DFT results

trigonal Ga6P5Sb (space group P3m1) | HSE | calculated widest gap in the density of states around EF: 0.327 eV | calculated E_gap (HOMO-LUMO): 0.327 eV
TaMo (space group P4/nmm), neutral Mo vacancy (14-fold site), 32-atom cell | r²SCAN | mean radial displacement of the defect's first coordination shell (positive outward): -0.017 angstrom | greatest distance moved by any host atom: 0.035 angstrom
hexagonal NbCo (space group P6_3/mmc), (10-10) facet, 8.6 Å film | HSE | work function: 4.40 eV
Pd8Al (space group I4/mmm), (001) surface, 5.8 Å film | GGA-PBEsol | work function: 5.08 eV
monoclinic K2Na2PbO4 (space group C2/m) | r²SCAN (remark: doubtful) | harmonic mean of the directional hole effective masses: 2.180 m₀
rhombohedral ScFe6Ge4 (space group R-3m), (0001) facet, 6.5 Å film | GGA-PBEsol (remark: not the ground state) | work function: 4.91 eV
rhombohedral MgCd3Te3Se (space group R3m) | MACE-MPA-0+D3(BJ) (machine-learned potential) | formation energy per atom: -0.52 eV per atom
tetragonal Ti2Rh (space group I4/mmm), (110) facet, 4.3 Å film | HISS | work function: 4.21 eV
monoclinic Zr4Ta2C5 (space group C2/m), (010) facet, 9.7 Å film | LDA | surface energy per unit area: 4.37 J/m^2
hexagonal ScTaN2 (space group P6_3/mmc), (11-20) facet, 6.1 Å film | r²SCAN | surface energy per unit area: 2.93 J/m^2
hexagonal BaNi3Zn2 (space group P6/mmm), Ga incorporated on the Zn sublattice, 25% Ga | GGA-PBEsol | electronic density of states near the Fermi level (within about 0.4 eV): 0.499 states/eV per atom
tetragonal Co8Ga (space group I4/mmm), (001) facet, 3.5 Å film | GGA-PBEsol | surface energy per unit area: 2.66 J/m^2
tetragonal Cu2ZnSnSe4 (space group I-42m), Zr incorporated on the Sn sublattice, 1 in 5 | HSE | substitutional energy: -2.25 eV
orthorhombic Cr3PtAu4 (space group Cmmm) | GGA-PBEsol (remark: not the ground state; doubtful: it relaxed to a cell whose proportions differ from the given one's by over 8%) | electronic density of states near the Fermi level (within about 0.4 eV): 0.967 states/eV per atom | spin polarization near EF: 50.78 % | G_VRH: 39.59 GPa | VRH Young's modulus: 109.2 GPa | Γ-point frequency of the computational cell's topmost phonon branch: 236.8 cm-1 | largest atomic spin magnetic moment: 3.553 Bohr magnetons
ZrPd7As2 (space group I4/mmm), (100) surface, 8.1 Å film | HSE (remark: doubtful: it includes the strain energy of another functional's geometry) | surface energy per unit area: 1.21 J/m^2
La2Au3Zn4Ga (space group P-4m2), In substituting for Zn (site 1 of 3), 1 in 16 | PET-MAD-S 1.6 (machine-learned potential) | substitutional energy: -0.05 eV
rhombohedral SnGeBi2Te5 (space group R3m), neutral Ge vacancy, 36-atom cell, from the pure elements | rev-vdW-DF2 (remark: doubtful: it includes the strain energy of another functional's geometry) | defect formation energy: 1.50 eV
monoclinic BiSb3W2O12 (space group Cm) | GGA-PBEsol (remark: doubtful) | harmonic mean of the directional hole effective masses: 2.967 m₀
cubic Cu3AsS4 (space group P-43m), W incorporated on the As sublattice, 1 in 4 | PET-MAD-S 1.6 (machine-learned potential) | substitutional energy: -1.36 eV
tetragonal CaNi4Si6 (space group I-42m) | r²SCAN+SOC | electronic density of states near the Fermi level (within about 0.4 eV): 0.322 states/eV per atom
tetragonal Nb4O5 (space group P4_2/nmc), W incorporated on the Nb sublattice, 1 in 16 | r²SCAN | length of lattice vector a: 6.645 angstrom | c: 4.810 angstrom | average nearest-neighbor distance at the 5-coordinate dopant site: 2.115 angstrom | per-atom volume change ΔV/V0: -0.491 %
chalcopyrite ZnGeP2 (space group I-42d), Ag substituting for Ge, 1 in 8 | r²SCAN | length of lattice vector a: 5.439 angstrom | c: 10.80 angstrom | average nearest-neighbor distance at the 4-coordinate dopant site: 2.428 angstrom | per-atom volume change ΔV/V0: 0.475 %
tetragonal InAl4Sb5 (space group I-4m2) | HISS+SOC (remark: doubtful) | electron effective mass: 0.30 m₀
orthorhombic CrAl (space group Imma), (110) facet, 11.0 Å film | TASK (remark: doubtful) | net magnetization: 0.59 μB per atom
orthorhombic LuAlSi (space group Cmcm) | N12 (remark: doubtful: it includes the strain energy of another functional's geometry) | formation energy per atom: -0.74 eV per atom
monoclinic Mg3Hf2TiN6 (space group C2/m), (100) facet, 6.6 Å film | HSE | electron affinity: 2.49 eV
rhombohedral KClF2 (space group R-3m), (11-20) facet, 10.8 Å film | LDA | calculated direct gap Eg,dir: 3.103 eV
tetragonal Al2S2Se (space group I4_1md) | r²SCAN | formation energy per atom: -1.18 eV per atom
tetragonal YScInN3 (space group P4/nmm), (100) facet, 6.6 Å film | r²SCAN | valence band maximum below the vacuum level: 3.89 eV
tetragonal Al4Si2SeS (space group I-4) | r²SCAN | harmonic mean of the directional hole effective masses: 0.590 m₀ | G_VRH: 37.56 GPa | VRH Young's modulus: 95.34 GPa | formation energy referenced to the I-42d phases of Al2SiS and Al2SiSe: 3.355 meV/atom | polycrystalline Poisson's ratio ν (Hill average): 0.269 | aggregate compressional wave velocity VP: 6.838 km/s
Ti2NbVO8 (space group Immm), Zr substituting for Ti, 1 in 8 | GGA-PBEsol | substitutional energy: -0.62 eV
tetragonal RbLiCl2 (space group P4/nmm), (100) facet, 7.1 Å film | WC | valence band maximum below the vacuum level: 6.11 eV